Calculated properties

formula; symmetry; system; theory; remark; result
Zn2GeSiP4; I-4; -; DFT (r2SCAN); -; "r2SCAN phonon thermal conductivity in the a direction at room temperature from Boltzmann transport theory 31.45 W/mK; lattice thermal conductivity along the b axis at room temperature (BTE, r2SCAN) 31.45 W/mK; c-axis phonon thermal conductivity κ_ph at room temperature (Boltzmann transport equation, r²SCAN meta-GGA) 29.53 W/mK; κ-weighted median phonon MFP (r2SCAN, BTE, 300 K) 655.7 nm; directionally averaged lattice thermal conductivity κ_l at room temperature for a monoisotopic composition (Peierls–Boltzmann equation, r2SCAN) 32.05 W/mK; relative weight of four-phonon processes in the scattering of heat-conducting phonons at room temperature (r2SCAN Boltzmann transport) 5.7 %"
HoPt; Pnma; -; isotropic Eliashberg theory in r2SCAN; -; superconducting T_c within the isotropic approximation to Eliashberg theory 0.0 K
LiO9P3Pb; P-1; -; r2SCANh; -; "ε_∞ 2.82; lowest optical phonon frequency at Γ 49 1/cm; highest Γ-point phonon frequency including LO–TO splitting 1349 1/cm"
SbAs3Te6; R3m; -; r2SCAN+rVV10; -; "density ρ 6.28 g/cm³; energy relative to competing phases 19 meV per atom; atomisation energy per atom 2.72 eV atom⁻¹"
RaCa3Ti4O12; P4/mmm; -; r2SCANh; -; formation energy from the elements -3.37 eV atom⁻¹
N3ScY2; C2/m; -; B3LYP; without LO-TO splitting; ω_max(Γ) 602 1/cm
sarcopside-type nickel(II) phosphate; -; -; r2SCAN+U; the magnetic order is undecided; "largest atomic magnetic moment 1.72 μ_B; volume magnetization μ_0M 0.17 T; FM stabilisation energy against the most favourable competing order -5 meV per magnetic atom"
Ga2SeTe2; Cc; temperature: 600, bands: hse06, carriers: electrons, doping: 19; AMSET without the carriers' screening of phonons (r2SCAN's bands fitted to HSE06's, with spin-orbit coupling); -; "electron mobility at 600 K (AMSET) 40 cm²/Vs; electron mobility μ_e at 600 K along the second-highest-mobility axis (AMSET) 49 cm²/Vs; fraction of electron scattering due to polar phonons in the pure crystal at 600 K 93 %; inverse electron lifetime due to polar phonons in the impurity-free crystal at 600 K 104.2 per ps; AMSET carrier mobility at an n-type doping level of 10¹⁹ cm⁻³ and T = 600 K 33 cm²/Vs; electrical conductivity σ calculated with AMSET for 10¹⁹ cm⁻³ electron doping at 600 K 52 S/cm"
In2SeTe2; Cc; -; HSE06 with spin-orbit coupling; -; "conduction-band density of states mass m_d* on the n-type side 0.20 m_0; computed smallest vertical gap relative to the band gap E_g 0.00 eV"
CdCl6Mn2; P-31m; -; r2SCAN+U+rVV10; -; formation energy from the elements -1.54 eV atom⁻¹
AlC2Hf4; P6_3/mmc; -; r2SCAN+rVV10; -; net magnetic moment μ 0.00 μ_B/atom
MnNiSi; P63/mmc; -; DFT (r2SCAN); -; B_0 149 GPa